Calculated properties

| crystal | system | functional | remark | result |
|---|---|---|---|---|
| amorphous SiO2 with 4.1 OH per nm² | H2 adsorbed on a full inhibitor layer of (dimethylamino)dimethyl(octyl)silane (bound by SiMe2(nOct)(NMe2) + H* → SiC10H23* + C2H7N; 2.8 per nm²), 1.45 nm² cell | HSE06-D3(BJ)//r2SCAN+rVV10 | r2SCAN+rVV10 missed its lab check on layers' densities and losses; one patch of a glass that a learned potential made; the reference surface relaxed to a lower form; the slab has a lower form | non-dissociative adsorption energy (negative if bound) -0.03 eV |
| pristine (100) surface of TiN | reaction MoCl5 → MoCl4* + Cl* at a full inhibitor layer of 2,2,6,6-tetramethyl-3,5-heptanedione (enol) (bound by Hthd → C11H19O2* + ½ H2; 1.7 per nm²), less one molecule per cell,, A = 1.78 nm² per cell | r2SCAN+rVV10 | not checked against measurements; its electronic state is in doubt | saddle-point energy relative to the isolated reactants -5.83 eV; E_TS − E_IS, with the adsorbed state as initial state (IS) 0.88 eV; ΔE_TS, inhibited minus uninhibited surface, each at its best site -0.20 eV; ΔE_rxn (separated reactants → adsorbed products) -6.62 eV |
| fluorine-functionalized amorphous HfO₂ at a coverage of 6.7 F/nm² | reaction HfCl4 → HfCl3* + Cl* at a full inhibitor layer of aniline (bound by aniline → aniline*; 3.3 per nm²), less one molecule per cell,, 1.19 nm² slab cell, gas phase at 10 Pa | transition-state theory on rev-vdW-DF2//r2SCAN+rVV10 | not checked against measurements; a lower path may exist; from a constrained structure, not a true saddle; one patch of a glass that a learned potential made; the rate leaves out the wait in a deeper state, so may be far too fast; the slab has a lower form; the top may be a constrained point on the way into the layer; the top of the way in, as none of the reaction's own was located; with estimated vibrations | log k (base 10, k in s⁻¹) for the surface reaction from the adsorbed state at 250 °C 7.8 |
| W(110) (clean surface) | reaction HfCp(OMe)3 → C8H13HfO3* + H* (by C-H scission; HfCp(OMe)3 = (cyclopentadienyl)trimethoxohafnium) at a full inhibitor layer of aniline (bound by aniline → C6H6N* + ½ H2; 2.7 per nm²), A = 1.48 nm² per cell | r2SCAN+rVV10 | - | C–H distance of the forming or breaking bond in the activated complex 1.39 Å; H–W distance of the forming or breaking bond in the activated complex 2.06 Å; C–W distance of the forming or breaking bond in the activated complex 2.61 Å |
| Ru(0001) (clean surface) | reaction [C4H9S]* + Si(OH)(OtBu)3 → OH* + [C4H9S]Si(OtBu)3 (Si(OH)(OtBu)3 = tris(tert-butoxy)(hydroxy)silane) at a full inhibitor layer of butanethiol (bound by BuSH → C4H9S* + ½ H2; 5.7 per nm²), 1.57 nm² slab cell, gas phase at 10 Pa | transition-state theory on optB88-vdW//r2SCAN+rVV10 | not checked against measurements; a surface atom is drawn up, over an unknown barrier; an inhibitor lifts off the surface, over an unknown barrier; from a constrained structure, not a true saddle; its electronic state is in doubt; the final products' energy is unknown; with estimated vibrations | log₁₀ of the net reaction rate per surface site (s⁻¹) at 150 °C, side reactions ignored -83.8; log₁₀ of the net reaction rate per surface site (s⁻¹) at 250 °C, side reactions ignored -68.2; log₁₀ of the net reaction rate per surface site (s⁻¹) at 350 °C, side reactions ignored -57.6 |
| bare Cu(111) | reaction HfCp(OMe)3 → Hf(OMe)3* + C5H5* (HfCp(OMe)3 = (cyclopentadienyl)trimethoxohafnium) at a full inhibitor layer of aniline (bound by aniline → C6H6N* + ½ H2; 5.4 per nm²), less one molecule per cell,, 1.48 nm² cell, gas at 10 Pa | transition-state theory on optB88-vdW//r2SCAN+rVV10 | not checked against measurements; from a constrained structure, not a true saddle; the top may be a constrained point on the way into the layer; with estimated vibrations | E_a(from adsorbed state, 250 °C) in the Arrhenius rate law 1.97 eV; log k (base 10, k in s⁻¹) for the surface reaction from the adsorbed state at 250 °C -8.1; log10 k_r (reverse reaction, k_r in s⁻¹) at 250 °C 2.6; log10 of the site-normalized forward reaction rate in s⁻¹ at 250 °C, treating the reaction as irreversible -16.4 |